formula	space group	system	experimental value	functional	result
cubic perovskite TlMnCl3	Pm-3m	-	Curie-Weiss temperature -231 K (powder, fit above 160 K)	r2SCAN+U+rVV10 fit to orders	magnon bandwidth by the fit to orders 18 meV; Curie-Weiss temperature by the fit to orders -215 K; magnon speed by the fit to orders 7.8 km/s
CoF3	I4/mmm	-	CoF3 (R-3c): density 3.89 g/cm³ (293 K)	r2SCAN+U	density 3.77 g/cm³; energy above competing phases 17 meV/atom
Mn2Co2C	P4/mmm	-	-	DFT (PBE)	density 7.45 g/cm³; energy above competing phases 112 meV/atom; cohesive energy 5.07 eV/atom; states at Fermi level 1.03 per eV per atom
LuHf2TaO8	#1	-	-	DD-r2SCANH with spin-orbit coupling	calculated band gap 5.98 eV
TlI	Cmcm	start: r²SCAN	band gap 2.79 eV	GW (G₀W₀@r2SCAN)	calculated band gap 3.26 eV
Co3Ni3BP2	#189	-	-	r2SCAN meta-GGA	density 7.92 g/cm³; energy above competing phases 67 meV/atom; cohesive energy 4.92 eV/atom; states at Fermi level 0.58 per eV per atom
K4HgP2	#166	-	-	HSE06 hybrid DFT	calculated band gap 1.70 eV
MgInI4	#16	-	-	r2SCAN+rVV10	formation energy -0.83 eV/atom